DFT results

| Formula | Method | Remark | Em(V_Au) along [001] [eV] | Gold self-interstitial migration barrier, [001] direction [eV] | Gold self-interstitial migration barrier, [1-30] direction [eV] |
|---|---|---|---|---|---|
| Au self-diffusion along the Σ5 (310)[001] symmetric tilt grain boundary in fcc Au | RPBE | the same calculation in r2SCAN missed its lab check | 0.21 | 0.23 | 0.23 |